| formula | symmetry | system | functional | calculated band gap [eV] |
|---|---|---|---|---|
| SrPd4Bi2 | - | (001) thin film, about 11 Å thick, orientation given in the ordered crystal's axes, with antimony in place of the outermost bismuth | N12 | 0.00 |
| TiW3N4 | Imm2 | (100) facet, film 4.3 angstroms in thickness | HSE12s | 0.00 |